harmonic transition-state theory on RPBE//rev-vdW-DF2 predicts that NH3* dissociation to NH2* and H* on the Ir(111) surface at a Cp precoverage of 1.9 nm⁻² (1.61 nm² cell) (remark: the layer has a lower arrangement that the search missed; any barrier to entering the layer is left out) has a log10 of the reaction probability per collision from the gas (300 °C, if the layer doesn't block it) of -10.0. harmonic transition-state theory on optB88-vdW//rev-vdW-DF2 predicts that the elementary step HCOOH* → HCO* + OH* over Mo(110) in the presence of 2.7 preadsorbed N(CH3)2 species per nm² (1.12 nm² cell) (remark: the same calculation in rev-vdW-DF2 missed its lab check on clean surfaces' barriers; any barrier to entering the layer is left out) has a log10 of the reaction probability per collision from the gas (300 °C, if the layer doesn't block it) of 0.0. harmonic transition-state theory on RPBE//rev-vdW-DF2 predicts that the decomposition of CH3CH2I* to CH3CHI* + H* on the (0001) surface of ruthenium precovered with ethylbenzene at 1.3 molecules per square nanometer (1.59 nm² cell, PhEt: ethylbenzene) (remark: any barrier to entering the layer is left out; further bonds break past the saddle) has a log10 of the reaction probability per collision from the gas (300 °C, if the layer doesn't block it) of -15.1. harmonic transition-state theory on RPBE//rev-vdW-DF2 gives CH3CH(CH3)OH* dissociation to CH3C(CH3)OH* and H* on the Rh(111) surface at a Cp precoverage of 1.9 nm⁻² (1.57 nm² cell) (remark: any barrier to entering the layer is left out; may be too fast, as any rise to the separated fragments isn't counted) a log10 of the reaction probability per collision from the gas (300 °C, if the layer doesn't block it) of -14.1. harmonic transition-state theory on r2SCAN+rVV10//rev-vdW-DF2 gives the reaction Ni(CH2CHCH2)(Cp)* → Ni(CH2CHCH2)* + (Cp)* on Ni/Si-terminated NiSi(111) precovered with 4.3 I per nm² (1.16 nm² cell) (remark: the same calculation in rev-vdW-DF2 missed its lab check on clean surfaces' barriers; the layer rearranges into a higher form than its reference, and a lower one may exist; any barrier to entering the layer is left out; DFT didn't follow the whole path; may be too fast, as any rise to the separated fragments isn't counted) a log10 of the reaction probability per collision from the gas (300 °C, if the layer doesn't block it) of -3.8. harmonic transition-state theory on rev-vdW-DF2 predicts that the elementary step SiH3Cl* → SiH2Cl* + H* on CoSi2(111) (Si termination) with N,N'-diisopropylacetamidinate pre-adsorbed at 1.3 per nm² (1.49 nm² cell, iPr-amd: N,N'-diisopropylacetamidinate) (remark: this method missed its lab check on clean surfaces' barriers; any barrier to entering the layer is left out; DFT didn't follow the whole path) has a log10 of the reaction probability per collision from the gas (300 °C, if the layer doesn't block it) of -5.0. harmonic transition-state theory on r2SCAN+rVV10//rev-vdW-DF2 predicts that SiH4* → SiH3* + H* on Si-terminated C54-TiSi2(111) with 15.4 F/nm² preadsorbed (1.36 nm² cell) (remark: the same calculation in rev-vdW-DF2 missed its lab check on clean surfaces' barriers; the layer has a lower arrangement that the search missed; the surface itself rearranges; counts from the reactant's rearranged layer; may include a further rebuilding of the surface; the barrier may be too low, as DFT didn't follow the whole path) has a log10 of the reaction probability per collision from the gas (300 °C, if the layer doesn't block it) of -12.6.